Computed values

| Compound | System | Method | Remark | Result |
|---|---|---|---|---|
| aminated monoclinic HfO2(001), with 3.8 bridging NH2 and 3.8 bridging OH per nm² | reaction MoOCl4 → MoOCl3* + Cl*, 1.06 nm² cell, gas at 10 Pa | transition-state theory on rev-vdW-DF2//r²SCAN+rVV10 | this method missed its lab check on sticking probabilities; the product can fall back, so it assumes a further step that takes 1 s; the saddle may be that of another motion; the slab has a lower form | log10 of the net rate per site in s⁻¹, ignoring competing reactions (150 °C) 0.0; log10 of the net rate per site in s⁻¹, ignoring competing reactions (250 °C) -2.7; log10 of the net rate per site in s⁻¹, ignoring competing reactions (350 °C) -4.5; log10 of the net rate per site in s⁻¹, ignoring competing reactions (450 °C) -5.8 |
| clean (110) facet of W | reaction Hf(OiPr)4 → Hf(OiPr)3* + OiPr* (Hf(OiPr)4 = tetraisopropoxohafnium) at a full inhibitor layer of butanethiol (bound by BuSH → C4H9S* + ½ H2; 6.1 per nm²), in-plane cell area 1.48 nm², pressure of the gas 10 Pa | transition-state theory on optB88-vdW//r²SCAN+rVV10 | not checked against measurements; a structure isn't fully relaxed; from a constrained structure, not a true saddle; the final products' energy is unknown; with estimated vibrations | log10 of the net rate per site in s⁻¹, ignoring competing reactions (150 °C) -103.1; log10 of the net rate per site in s⁻¹, ignoring competing reactions (250 °C) -84.5; log10 of the net rate per site in s⁻¹, ignoring competing reactions (350 °C) -71.8 |
| a-SiO$_2$ slab with 4.1 surface OH per nm² | reaction [C6H5O3P]H* + MoO2Cl2 → [C6H5O3P]MoO2Cl* + HCl at a full inhibitor layer of phenylphosphonic acid (bound by PhPO3H2 + OH* → PC6H6O3* + H2O; 3.4 per nm²), less one molecule per cell,, in-plane cell area 1.45 nm², pressure of the gas 10 Pa | transition-state theory on rev-vdW-DF2//r²SCAN+rVV10 | not checked against measurements; a chelated product may be lower; one patch of a glass that a learned potential made; the slab has a lower form; with estimated vibrations | log10 of the net rate per site in s⁻¹, ignoring competing reactions (250 °C) 0.8; log10 of the net rate per site in s⁻¹, ignoring competing reactions (400 °C) 0.4; log10 of the net rate per site in s⁻¹, ignoring competing reactions (550 °C) 0.2 |
| bare Ru(0001) | reaction [C4H11O3Si]* + HfCl4 → Cl* + [C4H11O3Si]HfCl3* at a full inhibitor layer of butyltrihydroxysilane (bound by Si(nBu)(OH)3 → SiC4H11O3* + ½ H2; 5.1 per nm²), less one molecule per cell,, 1.57 nm² cell, gas at 10 Pa | transition-state theory on optB88-vdW//r²SCAN+rVV10 | not checked against measurements; a higher saddle may lie on the way; from a constrained structure, not a true saddle; the product can fall back, so it assumes a further step that takes 1 s; the reference layer relaxed to a lower form; the top may be a constrained point on the way into the layer; with estimated vibrations | log10 of the net rate per site in s⁻¹, ignoring competing reactions (150 °C) -3.7; log10 of the net rate per site in s⁻¹, ignoring competing reactions (250 °C) -3.3; log10 of the net rate per site in s⁻¹, ignoring competing reactions (350 °C) -4.3 |
| clean (111) facet of Cu | reaction [C8H17O3P]H* + Hf(NMe2)4 → [C8H17O3P]Hf(NMe2)3* + HNMe2 (Hf(NMe2)4 = tetrakis(dimethylamido)hafnium) at a full inhibitor layer of octylphosphonic acid (bound by OctPO3H2 → PC8H18O3* + ½ H2; 5.4 per nm²), less one molecule per cell,, in-plane cell area 1.48 nm², pressure of the gas 10 Pa | transition-state theory on r²SCAN+rVV10 | not checked against measurements; from a constrained structure, not a true saddle; the final products' energy is unknown; the reference layer relaxed to a lower form; with estimated vibrations | log10 of the net rate per site in s⁻¹, ignoring competing reactions (150 °C) -47.3; log10 of the net rate per site in s⁻¹, ignoring competing reactions (250 °C) -39.3; log10 of the net rate per site in s⁻¹, ignoring competing reactions (350 °C) -33.9 |
| TiN(111), with a full layer of O in the places of the next N, and H on one O in three, carrying the product of O-H* + CoCp(CO)2 → O-Co(CO)2* + CpH | reaction Co(CO)2* + H2 → CoH(CO)2* + H* (with that H on an atom that held the fragment), 0.93 nm² cell, gas at 10 Pa | transition-state theory on rev-vdW-DF2//r²SCAN+rVV10 | not checked against measurements; includes a rearrangement of the surface; the precursor's own reaction is doubtful; the product can fall back, so it assumes a further step that takes 1 s; with estimated vibrations | log10 of the net rate per site in s⁻¹, ignoring competing reactions (150 °C) -16.5; log10 of the net rate per site in s⁻¹, ignoring competing reactions (250 °C) -15.5; log10 of the net rate per site in s⁻¹, ignoring competing reactions (350 °C) -14.9; log10 of the net rate per site in s⁻¹, ignoring competing reactions (450 °C) -14.4 |